Calculated properties

Calculations on ordered Hf$_{0.5}$Ti$_{0.5}$O$_{2}$ (space group Pc, monoclinic) (-0.8% (001) biaxial strain) with hybrid DFT (HSE06) yield a calculated smallest valence-to-conduction band gap at the same k-point of 4.747 eV.